| Formula | Theory | Remark | Permanent dipole moment [D] |
|---|---|---|---|
| gaseous Ru(CH3N(CH3)NH)Cl3 | ωB97X-D3(BJ) | a ground state's spin is unsure | 8.05 |